Calculated properties

At the r2SCAN with half a core hole level, an O atom (neighbours Ga at 1.77 Å (which has 3 O), In at 2.18 Å (5 O), In at 2.21 Å (5 O); 2.66 Å from the defect) at an O vacancy (charge +2; the missing O was bonded to 1 In, 1 Ga and 2 Zn; nearest metals Ga at 2.4 Å, In at 2.5 Å, Zn at 2.5 Å, Zn at 2.8 Å and Ga at 3.2 Å) in InGaZnO4 in a low-density amorphous state at 5.53 g/cm³ (1 eV broadening, energy scale calibrated to ZnO's measured peak) (remark: such values missed their lab check; a learned potential made the glass) shows a leading-edge position of the O K-edge XAS at σ_abs = 0.25 Mb of 531.19 eV, an intensity-weighted mean energy of the O K-edge absorption (528–548 eV) of 538.48 eV, a position of the 1st of 4 absorption peaks at the O K edge of 532.7 eV, an E_peak (O K-edge XAS, 2nd of 4 peaks) of 538.3 eV, an O K-edge photoabsorption peak location (no. 3 of 4) of 540.2 eV and a 4th peak energy in O K-XANES (of 4 peaks) of 545.5 eV.

According to r2SCAN with a full core hole, an O atom (neighbours Ga at 1.87 Å (which has 5 O), Zn at 2.02 Å (4 O), Zn at 2.03 Å (5 O), In at 2.20 Å (6 O)) in amorphous 3:2:1 indium-gallium-zinc oxide (defect-free, quenched sample 1, 1 eV broadening, energy scale calibrated to ZnO's measured peak) (remark: such values missed their lab check; a learned potential made the glass) has a leading-edge position of the O K-edge XAS at σ_abs = 0.25 Mb of 532.44 eV, an intensity-weighted mean energy of the O K-edge absorption (528–548 eV) of 538.75 eV, a position of the 1st of 4 absorption peaks at the O K edge of 534.3 eV, an E_peak (O K-edge XAS, 2nd of 4 peaks) of 536.2 eV, an O K-edge photoabsorption peak location (no. 3 of 4) of 538.3 eV and a 4th peak energy in O K-XANES (of 4 peaks) of 544.1 eV.

According to r2SCAN with a full core hole, an O atom (neighbours Ga at 1.83 Å (which has 4 O), Ga at 1.87 Å (4 O), Ga at 2.18 Å (6 O); 2.01 Å from the defect) at an O vacancy (charge +2; the missing O was bonded to 2 Ga and 1 Zn; nearest metals Zn at 1.6 Å, Ga at 2.2 Å, Ga at 2.6 Å, Zn at 3.2 Å and Ga at 3.3 Å) in a-GaZnO (Ga:Zn = 1:1) (1 eV broadening, energy scale calibrated to ZnO's measured peak) (remark: such values missed their lab check; a learned potential made the glass; includes a lasting rearrangement of the glass) has a leading-edge position of the O K-edge XAS at σ_abs = 0.25 Mb of 532.27 eV, an intensity-weighted mean energy of the O K-edge absorption (528–548 eV) of 538.46 eV, a position of the 1st of 2 absorption peaks at the O K edge of 535.8 eV and an E_peak (O K-edge XAS, 2nd of 2 peaks) of 537.9 eV.

According to r2SCAN with half a core hole, an O atom (neighbours Zn at 2.04 Å (which has 4 O), Ga at 2.06 Å (5 O), In at 2.08 Å (6 O), Zn at 2.13 Å (5 O)) in amorphous 2:1:3 indium-gallium-zinc oxide (defect-free, quenched sample 6, 1 eV broadening, energy scale calibrated to ZnO's measured peak) (remark: such values missed their lab check; a learned potential made the glass) has a leading-edge position of the O K-edge XAS at σ_abs = 0.25 Mb of 531.48 eV, an intensity-weighted mean energy of the O K-edge absorption (528–548 eV) of 538.52 eV, a position of the 1st of 2 absorption peaks at the O K edge of 536.0 eV and an E_peak (O K-edge XAS, 2nd of 2 peaks) of 539.5 eV.